Relaxed structures from a DFT study of these cases:
- the H-S pair (interstitial H and S on Mo's site) in Mo (Im-3m); 108-site supercell
- interstitial H in Mo (Im-3m); 108-site supercell
- S on Mo's site in Mo (Im-3m); 108-site supercell

They can include metastable forms, forms that only their symmetry keeps from distorting, and reference structures, such as a clean host or a free molecule. Many lattices were held, and may come from another functional. Learned potentials proposed many of the starting structures, and made any amorphous part.

A supercell with interstitial H and S in place of Mo (1 H, 107 Mo and 1 S atoms), relaxed in r2SCAN:
109
Lattice="0 -9.4647 -9.4647 9.4647 -9.4647 0 -9.4647 -9.4647 0" pbc="T T T"
Mo -0.001 -25.238 -9.463
Mo -3.154 -18.928 -9.463
Mo 9.456 -18.921 -9.455
Mo 3.16 -15.773 -9.461
Mo -3.156 -12.621 -9.463
Mo 3.171 -18.914 -9.449
Mo -1.572 -23.669 -7.895
Mo 1.577 -23.658 -7.89
Mo -4.74 -20.499 -7.894
Mo -1.573 -20.501 -7.893
Mo 1.581 -20.505 -7.884
Mo 4.73 -20.518 -7.888
Mo -7.874 -17.355 -7.891
Mo -4.73 -17.351 -7.886
Mo -1.578 -17.351 -7.886
Mo 1.567 -17.354 -7.889
Mo 4.713 -17.358 -7.906
Mo 7.914 -17.36 -7.916
Mo -4.733 -14.201 -7.888
Mo -1.578 -14.201 -7.888
Mo 1.575 -14.194 -7.891
Mo 4.711 -14.192 -7.907
Mo -1.578 -11.052 -7.888
Mo 1.573 -11.042 -7.887
Mo 0.003 -22.083 -6.31
Mo -3.158 -21.992 -6.31
Mo -6.308 -18.926 -6.31
Mo -3.154 -18.918 -6.31
Mo -0.001 -18.928 -6.31
Mo 3.157 -18.93 -6.31
H 6.785 -17.192 -6.31
Mo -9.422 -15.797 -6.31
Mo -6.31 -15.772 -6.31
Mo -3.154 -15.774 -6.31
Mo 0.001 -15.773 -6.31
Mo 3.119 -15.805 -6.31
S 6.27 -15.069 -6.31
Mo -6.31 -12.621 -6.31
Mo -3.158 -12.626 -6.31
Mo -0.004 -12.622 -6.31
Mo 3.144 -12.614 -6.31
Mo -3.162 -9.501 -6.31
Mo 0.01 -9.475 -6.31
Mo -1.573 -20.501 -4.726
Mo 1.581 -20.505 -4.735
Mo -4.73 -17.351 -4.734
Mo -1.578 -17.351 -4.734
Mo 1.567 -17.354 -4.731
Mo 4.713 -17.358 -4.714
Mo -7.887 -14.193 -4.729
Mo -4.733 -14.201 -4.732
Mo -1.578 -14.201 -4.732
Mo 1.575 -14.194 -4.728
Mo 4.711 -14.192 -4.713
Mo 7.893 -14.204 -4.725
Mo -4.735 -11.053 -4.732
Mo -1.578 -11.052 -4.732
Mo 1.573 -11.042 -4.732
Mo 4.724 -11.034 -4.726
Mo -1.551 -7.896 -4.704
Mo 1.59 -7.89 -4.729
Mo -3.154 -18.928 -3.156
Mo 3.171 -18.914 -3.171
Mo -6.31 -15.77 -3.154
Mo -3.154 -15.772 -3.154
Mo 0.002 -15.771 -3.154
Mo 3.16 -15.773 -3.158
Mo -6.316 -12.609 -3.151
Mo -3.156 -12.621 -3.157
Mo 3.15 -12.618 -3.15
Mo -3.155 -9.468 -3.154
Mo -0.008 -9.456 -3.164
Mo -0.001 -6.308 -3.157
Mo 0 -3.157 -3.155
Mo 0.011 -18.933 -3.146
Mo 0.003 -12.611 -3.15
Mo 6.309 -12.616 -3.148
Mo 3.147 -9.467 -3.144
Mo -3.155 -6.337 -3.117
Mo -1.572 -17.355 -1.587
Mo 1.579 -17.353 -1.579
Mo -4.737 -14.193 -1.579
Mo -1.575 -14.194 -1.577
Mo 1.577 -14.204 -1.577
Mo 4.728 -14.193 -1.575
Mo -7.887 -11.045 -1.579
Mo -4.731 -11.04 -1.582
Mo -1.579 -11.041 -1.581
Mo 1.577 -11.045 -1.576
Mo 4.734 -11.04 -1.573
Mo 7.886 -11.041 -1.574
Mo -4.732 -7.889 -1.565
Mo -1.572 -7.891 -1.568
Mo 1.579 -7.888 -1.576
Mo 4.733 -7.889 -1.589
Mo -1.575 -4.729 -1.578
Mo 1.577 -4.74 -1.578
Mo -3.155 -15.802 -0.037
Mo 3.154 -15.77 -0.001
Mo -3.155 -12.616 -0.007
Mo 0 -12.621 0
Mo 3.149 -12.609 -0.004
Mo -6.318 -9.467 -0.01
Mo 0.011 -9.468 -0.009
Mo 6.31 -9.468 -0.001
Mo -3.154 -6.308 0
Mo 0.002 -6.306 -0.001
Mo 3.15 -3.153 -0.004
Mo 0.003 -3.147 -0.005

A supercell with interstitial H and S in place of Mo (1 H, 107 Mo and 1 S atoms), relaxed in r2SCAN:
109
Lattice="0 -9.4647 -9.4647 9.4647 -9.4647 0 -9.4647 -9.4647 0" pbc="T T T"
Mo 3.156 -18.93 -9.461
Mo 3.156 -15.773 -9.461
Mo -1.59 -23.662 -7.878
Mo 1.568 -23.652 -7.893
Mo -4.735 -20.501 -7.89
Mo -1.569 -20.51 -7.896
Mo 1.588 -20.493 -7.876
Mo 4.724 -20.517 -7.891
Mo -7.883 -17.352 -7.886
Mo -4.73 -17.352 -7.893
Mo -1.575 -17.352 -7.889
Mo 1.587 -17.352 -7.878
Mo 4.727 -17.352 -7.906
Mo 7.906 -17.352 -7.916
Mo -4.735 -14.203 -7.89
Mo -1.569 -14.194 -7.896
Mo 1.588 -14.211 -7.876
Mo 4.724 -14.187 -7.891
Mo 1.568 -11.052 -7.893
Mo -1.59 -11.041 -7.878
Mo -3.151 -22.051 -6.317
Mo 0 -22.079 -6.309
Mo -6.307 -18.927 -6.311
Mo -3.154 -18.921 -6.311
Mo -0.006 -18.931 -6.311
Mo 3.157 -18.929 -6.292
H 6.921 -17.352 -6.256
Mo -9.446 -15.762 -6.313
Mo -6.307 -15.777 -6.311
Mo -3.154 -15.782 -6.311
Mo -0.006 -15.773 -6.311
Mo 3.157 -15.775 -6.292
Mo 6.285 -15.66 -6.312
Mo -3.151 -12.653 -6.317
Mo -6.314 -12.629 -6.312
Mo 0 -12.625 -6.309
Mo 3.15 -12.61 -6.312
Mo -3.18 -9.579 -6.312
Mo 0.018 -9.477 -6.313
Mo -1.576 -20.503 -4.729
Mo 1.582 -20.503 -4.732
Mo -4.729 -17.352 -4.732
Mo -1.571 -17.352 -4.731
Mo 1.538 -17.352 -4.748
Mo -7.887 -14.196 -4.728
Mo -4.733 -14.198 -4.732
Mo -1.576 -14.201 -4.729
Mo 1.582 -14.2 -4.732
Mo 7.885 -14.195 -4.729
Mo 4.733 -14.148 -4.748
Mo -4.732 -11.091 -4.748
Mo -1.579 -11.044 -4.729
Mo 1.578 -11.043 -4.728
Mo 4.732 -11.041 -4.732
Mo -1.495 -7.887 -4.704
Mo 1.585 -7.887 -4.728
S 4.585 -17.352 -4.453
Mo -3.153 -18.929 -3.155
Mo 3.159 -18.922 -3.159
Mo -3.153 -15.775 -3.155
Mo 3.159 -15.782 -3.159
Mo 6.288 -15.787 -3.174
Mo -3.153 -12.622 -3.153
Mo -0.001 -12.618 -3.158
Mo 6.311 -12.617 -3.153
Mo 9.463 -12.621 -3.158
Mo -3.176 -9.453 -3.174
Mo 3.156 -9.465 -3.152
Mo 3.156 -6.309 -3.152
Mo 0.003 -18.933 -3.148
Mo 0.003 -15.77 -3.148
Mo -6.317 -12.619 -3.148
Mo 3.148 -12.62 -3.148
Mo 0.005 -9.47 -3.145
Mo 0.005 -6.304 -3.145
Mo -1.578 -17.352 -1.579
Mo 1.575 -17.352 -1.576
Mo -4.735 -14.196 -1.578
Mo -1.574 -14.19 -1.568
Mo 1.573 -14.191 -1.576
Mo 4.731 -14.201 -1.586
Mo -7.892 -11.048 -1.576
Mo -4.733 -11.039 -1.586
Mo -1.584 -11.033 -1.588
Mo 1.572 -11.048 -1.567
Mo 4.73 -11.043 -1.578
Mo 7.891 -11.049 -1.568
Mo -1.581 -7.887 -1.585
Mo 1.58 -7.887 -1.573
Mo 4.734 -7.887 -1.569
Mo -1.584 -4.742 -1.588
Mo 1.572 -4.727 -1.567
Mo -4.725 -7.887 -1.534
Mo -3.155 -15.77 -0.004
Mo -0.001 -15.774 0
Mo 3.148 -15.77 -0.002
Mo -3.158 -12.615 -0.004
Mo 0 -12.617 -0.004
Mo 3.156 -12.618 -0.001
Mo 6.307 -12.624 -0.004
Mo -6.317 -9.469 -0.002
Mo -3.152 -9.466 -0.001
Mo 0.003 -9.459 0.001
Mo 6.31 -9.47 -0.004
Mo -3.152 -6.308 -0.001
Mo 0.003 -6.316 0.001
Mo 0 -3.158 -0.004
Mo 3.156 -3.157 -0.001
Mo -0.001 -0.001 0

A supercell with interstitial H and S in place of Mo (1 H, 107 Mo and 1 S atoms), relaxed in r2SCAN:
109
Lattice="0 -9.4647 -9.4647 9.4647 -9.4647 0 -9.4647 -9.4647 0" pbc="T T T"
Mo -3.156 -18.928 -9.459
Mo 0.004 -18.926 -9.454
Mo 3.156 -18.931 -9.464
Mo 0 -15.775 -9.463
Mo 3.157 -15.771 -9.462
Mo -3.161 -12.627 -9.463
Mo -1.577 -23.659 -7.892
Mo 1.582 -23.671 -7.898
Mo -4.735 -20.508 -7.888
Mo -1.579 -20.507 -7.896
Mo 1.577 -20.509 -7.889
Mo 4.73 -20.517 -7.886
Mo -7.892 -17.364 -7.875
Mo -1.577 -17.351 -7.884
Mo 4.736 -17.364 -7.884
Mo 7.922 -17.358 -7.937
Mo -4.739 -17.349 -7.896
Mo 1.587 -17.345 -7.894
Mo -4.735 -14.202 -7.89
Mo -1.578 -14.194 -7.885
Mo 1.574 -14.191 -7.883
Mo 4.719 -14.197 -7.897
Mo -1.571 -11.036 -7.932
Mo 1.572 -11.041 -7.882
Mo -3.159 -22.075 -6.312
Mo -0.001 -22.081 -6.312
Mo -6.305 -18.927 -6.312
Mo -3.154 -18.927 -6.309
Mo -0.001 -18.928 -6.308
Mo 3.148 -18.928 -6.313
H 7.074 -17.378 -6.29
Mo -9.452 -15.762 -6.31
Mo -6.312 -15.779 -6.307
Mo -3.16 -15.777 -6.315
Mo 0.002 -15.775 -6.314
Mo 3.15 -15.775 -6.305
Mo 6.278 -15.716 -6.311
Mo -6.312 -12.629 -6.315
Mo -3.153 -12.625 -6.304
Mo -0.021 -12.612 -6.301
Mo 3.148 -12.62 -6.313
Mo -3.177 -9.568 -6.295
Mo 0.015 -9.481 -6.309
S -1.642 -11.276 -4.796
Mo -1.579 -20.506 -4.734
Mo 1.58 -20.508 -4.734
Mo -4.729 -17.351 -4.732
Mo 4.73 -17.359 -4.72
Mo -1.577 -17.347 -4.735
Mo 1.578 -17.35 -4.734
Mo -7.887 -14.198 -4.733
Mo -4.732 -14.195 -4.732
Mo -1.576 -14.244 -4.73
Mo 1.571 -14.187 -4.733
Mo 4.724 -14.189 -4.73
Mo 7.887 -14.2 -4.73
Mo -4.783 -11.041 -4.722
Mo 1.603 -11.025 -4.727
Mo 4.723 -11.042 -4.733
Mo -1.534 -7.868 -4.663
Mo 1.581 -7.89 -4.731
Mo -3.152 -18.928 -3.155
Mo 0 -18.928 -3.157
Mo 3.147 -18.927 -3.151
Mo -3.158 -15.775 -3.152
Mo 0.004 -15.775 -3.154
Mo 3.156 -15.773 -3.158
Mo -3.146 -12.611 -3.175
Mo -0.015 -12.607 -3.17
Mo 3.15 -12.621 -3.152
Mo 6.308 -12.617 -3.154
Mo 9.465 -12.618 -3.155
Mo 3.165 -9.461 -3.151
Mo 3.156 -6.311 -3.156
Mo -6.312 -12.625 -3.15
Mo -3.157 -9.473 -3.149
Mo 0.015 -9.461 -3.138
Mo -3.156 -6.305 -3.149
Mo 0.01 -6.299 -3.144
Mo -1.575 -17.35 -1.586
Mo 1.589 -17.344 -1.572
Mo -4.729 -14.191 -1.58
Mo -1.577 -14.188 -1.584
Mo 1.572 -14.185 -1.586
Mo 4.724 -14.206 -1.573
Mo -7.885 -11.045 -1.578
Mo -4.726 -11.041 -1.583
Mo -1.573 -11.024 -1.553
Mo 1.573 -11.04 -1.583
Mo 4.731 -11.045 -1.577
Mo 7.887 -11.043 -1.574
Mo -4.716 -7.898 -1.586
Mo -1.574 -7.89 -1.571
Mo 1.57 -7.896 -1.585
Mo 4.728 -7.881 -1.57
Mo -1.579 -4.733 -1.576
Mo 1.585 -4.739 -1.57
Mo 0.011 -18.929 -0.015
Mo -3.151 -15.772 -0.001
Mo 0.004 -15.769 -0.008
Mo -6.312 -12.614 -0.001
Mo -3.158 -12.621 -0.005
Mo 0.002 -12.62 -0.004
Mo 3.151 -12.617 -0.004
Mo -6.308 -9.466 0
Mo 6.307 -9.466 -0.004
Mo -6.309 -6.309 -0.001
Mo -3.151 -6.313 -0.001
Mo 0.003 -3.159 0
